First-principles data

C4H6CuO5 in Pmn21 | r2SCAN+rVV10 | net magnetic moment μ 0.06 Bohr magnetons per atom
K2Sc2SnSe6 in C2/m | r2SCAN+rVV10 | electron effective mass along a 0.42 m₀ | electron effective mass me* along the b direction 0.47 m₀ | conduction-band effective mass normal to the (001) plane 14 m₀
RbRuOsO6 in Imma, 189Os Mössbauer resonance | r²SCAN | δ(Os) relative to the ¹⁸⁹Ir source -1.09 mm/s
RaAgAmS3 in C2/m | r2SCAN+rVV10 | plasma frequency ωp 1.08 eV | RMS Fermi velocity 1.80 ×10⁵ m/s | ρλ 81.1 ×10⁻¹⁶ Ω m² | ħω_p,min 0.39 eV | max. plasma freq. 1.62 eV | resistivity scaling figure of merit ρλ for the best axis 37.7 ×10⁻¹⁶ Ω m²